| crystal | symmetry | method | mean distance between the I site and its first-shell neighbors [Å] |
|---|---|---|---|
| BiSbI | Cm | PBE+D3(BJ) | 2.967 |
| Cd2Si2As3I3 | Cm | rev-vdW-DF2 | 2.941 |
| CrFeI4 | Cm | rev-vdW-DF2 | 2.796 |
| SiSI2 | C2/m | rVV10 | 2.798 |
| ZrPtP2I2 | Pm | PBE+D3(BJ) | 3.045 |
| BaLaBiI8 | C2 | GGA-PBEsol | 3.597 |